Computed values

We ran PBEsol on LiCa2PSe (space group P4/mmm) (-4.5% biaxial strain in the (001) plane) and found that its energy relative to the unstrained cell is 47.67 meV/atom and its mean in-plane stress, positive in tension is -7.370 GPa.

When monoclinic Na2TlInBr4 (space group P2/m) (-1.5% uniaxial strain along [100]) is calculated with r²SCAN, the energy relative to the unstrained cell is 0.355 meV/atom and the uniaxial stress, positive in tension is -0.241 GPa.